Calculated properties

Compound & Case & Method & Remark & Result \\
\hline
α-cristobalite SiO$_{2}$(101) surface with 4.9 single silanol groups per nm² & C atom (bonded to 3 H and In; one of 3 alike) of intact adsorbed InMe3, adsorbed at an areal density of 0.61/nm² & r²SCAN on r²SCAN+rVV10 geometries & - & ground-state Bader charge of C -0.34 e; C Bader charge (core-hole state, incl. hole charge) -1.19 e; change in adsorbate Bader electron population from the ground state to the core-hole state (overestimates electron transfer) 0.07; max–min spread in initial-state C 1s chemical shifts among like atoms 0.10 eV \\
H_fcc/Ru(0001) at θ_H = 1 & C atom (in C6H18N3Sn; bonded to 3 H and N; one of 6 alike) of reacted Sn(NMe2)4 (split into C6H18N3Sn (on Ru) and C2H7N (with H from the slab, with no bond to the surface)), adsorbed at an areal density of 0.99/nm² & r²SCAN on r²SCAN+rVV10 geometries & other products may be lower; the hole is probably overscreened in this small cell; a charge-transfer final state, so the main line may lie higher & C Bader charge (core-hole state, incl. hole charge) -0.74 e; change in adsorbate Bader electron population from the ground state to the core-hole state (overestimates electron transfer) 0.61 \\